| Crystal | Space group | System | Theory | Remark | Result |
|---|---|---|---|---|---|
| Ta11V4 | P4_2/mnm | F at an interstitial site | DFT (r2SCAN) | - | binding energy of a single interstitial F atom 1.86 eV; V(host + one F atom) − V(host) 9.0 Å³; M_tot(host cell + one F atom) − M_tot(host cell) 0.00 μ_B |
| Mn4Ni15Ga | P4/mmm | F at an interstitial site | DFT (r2SCAN) | - | binding energy of a single interstitial F atom -0.53 eV; V(host + one F atom) − V(host) 15.4 Å³; M_tot(host cell + one F atom) − M_tot(host cell) 1.06 μ_B |
| Nb3AlC2 | P6_3/mmc | F at an interstitial site | DFT (r2SCAN) | - | binding energy of a single interstitial F atom 2.42 eV; V(host + one F atom) − V(host) 5.2 Å³; M_tot(host cell + one F atom) − M_tot(host cell) 0.00 μ_B |
| Ti2CN | R-3m | interstitial F | DFT (r2SCAN) | - | binding energy of a single interstitial F atom -1.74 eV; V(host + one F atom) − V(host) 12.8 Å³; M_tot(host cell + one F atom) − M_tot(host cell) 0.00 μ_B |
| YZr3N4 | Pm-3m | F at an interstitial site | DFT (r2SCAN) | - | binding energy of a single interstitial F atom 1.10 eV; V(host + one F atom) − V(host) 12.9 Å³; M_tot(host cell + one F atom) − M_tot(host cell) 0.00 μ_B |
| Cu3AsTe4 | I-42m | F at an interstitial site | r²SCAN+rVV10 | - | binding energy of a single interstitial F atom 2.01 eV; V(host + one F atom) − V(host) 4.2 Å³; M_tot(host cell + one F atom) − M_tot(host cell) 0.00 μ_B |
| L12 Cu3Ag | Pm-3m | interstitial F | DFT (r2SCAN) | - | binding energy of a single interstitial F atom 1.56 eV; V(host + one F atom) − V(host) 13.0 Å³; M_tot(host cell + one F atom) − M_tot(host cell) 0.00 μ_B |
| Sc5SbTe5 | C2/m | F at an interstitial site | r²SCAN+rVV10 | - | binding energy of a single interstitial F atom 3.28 eV; V(host + one F atom) − V(host) 14.0 Å³; M_tot(host cell + one F atom) − M_tot(host cell) 0.00 μ_B |
| Fe5AlSi4 | P4/mmm | F at an interstitial site | DFT (r2SCAN) | - | binding energy of a single interstitial F atom -0.99 eV; V(host + one F atom) − V(host) 12.0 Å³; M_tot(host cell + one F atom) − M_tot(host cell) 0.00 μ_B |
| Y5Zr3N8 | R-3m | F at an interstitial site | DFT (r2SCAN) | - | binding energy of a single interstitial F atom 2.45 eV; V(host + one F atom) − V(host) 11.4 Å³; M_tot(host cell + one F atom) − M_tot(host cell) 0.00 μ_B |
| Ta2Nb3 | Fmmm | interstitial F | DFT (r2SCAN) | - | binding energy of a single interstitial F atom 2.52 eV; V(host + one F atom) − V(host) 10.8 Å³; M_tot(host cell + one F atom) − M_tot(host cell) 0.00 μ_B |
| ScWN3 | R3c | F at an interstitial site | DFT (r2SCAN) | with one N atom pushed out of its site, may include the filling of a band, with the framework broken | binding energy of a single interstitial F atom 1.27 eV |
| MgPt5 | Cmmm | F at an interstitial site | DFT (r2SCAN) | - | binding energy of a single interstitial F atom -0.25 eV; V(host + one F atom) − V(host) 13.2 Å³; M_tot(host cell + one F atom) − M_tot(host cell) 0.00 μ_B |
| Mo2Si | I4/mcm | F at an interstitial site | DFT (r2SCAN) | - | binding energy of a single interstitial F atom -0.14 eV; V(host + one F atom) − V(host) 12.6 Å³; M_tot(host cell + one F atom) − M_tot(host cell) 0.00 μ_B |
| Ca4Ni3(CN)2C | C2/m | F at an interstitial site | DFT (r2SCAN) | - | binding energy of a single interstitial F atom 5.17 eV; V(host + one F atom) − V(host) 20.8 Å³; M_tot(host cell + one F atom) − M_tot(host cell) 1 μ_B |
| Sr4Ti3O10 | I4/mmm | interstitial F | DFT (r2SCAN) | may include the filling of a band | binding energy of a single interstitial F atom 1.66 eV |
| Nb2C | P-3m1 | F at an interstitial site | DFT (r2SCAN) | - | binding energy of a single interstitial F atom 1.92 eV; V(host + one F atom) − V(host) 9.0 Å³; M_tot(host cell + one F atom) − M_tot(host cell) 0.00 μ_B |
| Hf12ZrN7 | R-3 | F at an interstitial site | DFT (r2SCAN) | - | binding energy of a single interstitial F atom 3.00 eV; V(host + one F atom) − V(host) 3.1 Å³; M_tot(host cell + one F atom) − M_tot(host cell) 0.00 μ_B |
| Co10GaB3 | Fm-3m | F at an interstitial site | DFT (r2SCAN) | with a doubt in its output | binding energy of a single interstitial F atom 1.23 eV |
| Ti6GaC | R-3 | interstitial F | DFT (r2SCAN) | - | binding energy of a single interstitial F atom 3.68 eV; V(host + one F atom) − V(host) 7.3 Å³; M_tot(host cell + one F atom) − M_tot(host cell) -1.29 μ_B |
| Ti2V2C3 | C2/m | F at an interstitial site | DFT (r2SCAN) | - | binding energy of a single interstitial F atom 2.89 eV; V(host + one F atom) − V(host) 6.1 Å³; M_tot(host cell + one F atom) − M_tot(host cell) 0.00 μ_B |
| LiTaO2 | P6_3/mmc | F at an interstitial site | DFT (r2SCAN) | may include the filling of a band | binding energy of a single interstitial F atom -0.06 eV |
| Hf4CN | I41md | interstitial F | DFT (r2SCAN) | - | binding energy of a single interstitial F atom 3.37 eV; V(host + one F atom) − V(host) 3.1 Å³; M_tot(host cell + one F atom) − M_tot(host cell) 0.00 μ_B |
| Hf2GaC | P6_3/mmc | F at an interstitial site | DFT (r2SCAN) | - | binding energy of a single interstitial F atom 3.57 eV; V(host + one F atom) − V(host) 5.7 Å³; M_tot(host cell + one F atom) − M_tot(host cell) 0.00 μ_B |
| Sc4As3Te | Cmmm | interstitial F | DFT (r2SCAN) | - | binding energy of a single interstitial F atom 2.53 eV; V(host + one F atom) − V(host) 12.8 Å³; M_tot(host cell + one F atom) − M_tot(host cell) 0.00 μ_B |
| GaGe2Sb | I-42d | F at an interstitial site | r²SCAN+rVV10 | - | binding energy of a single interstitial F atom 2.30 eV; V(host + one F atom) − V(host) 2.7 Å³; M_tot(host cell + one F atom) − M_tot(host cell) 0.00 μ_B |
| MAX-phase Zr2GaC | - | F at an interstitial site | DFT (r2SCAN) | - | binding energy of a single interstitial F atom 3.96 eV; V(host + one F atom) − V(host) 4.6 Å³; M_tot(host cell + one F atom) − M_tot(host cell) 0.00 μ_B |
| Fe5Al | C2/m | F at an interstitial site | DFT (r2SCAN) | - | binding energy of a single interstitial F atom 0.48 eV; V(host + one F atom) − V(host) 12.3 Å³; M_tot(host cell + one F atom) − M_tot(host cell) 0.73 μ_B |
| ScNi3As2 | C2/m | F at an interstitial site | DFT (r2SCAN) | - | binding energy of a single interstitial F atom 1.94 eV; V(host + one F atom) − V(host) 12.4 Å³; M_tot(host cell + one F atom) − M_tot(host cell) 0.00 μ_B |
| Sc6N5 | C2/m | interstitial F | DFT (r2SCAN) | - | binding energy of a single interstitial F atom 5.86 eV; V(host + one F atom) − V(host) 0.1 Å³; M_tot(host cell + one F atom) − M_tot(host cell) 0.00 μ_B |
| Fe5Co | Cmmm | F at an interstitial site | DFT (r2SCAN) | with a doubt in its output | binding energy of a single interstitial F atom -0.22 eV |
| Ta2V2C3 | C2/m | interstitial F | DFT (r2SCAN) | - | binding energy of a single interstitial F atom 2.23 eV; V(host + one F atom) − V(host) 7.5 Å³; M_tot(host cell + one F atom) − M_tot(host cell) 0.00 μ_B |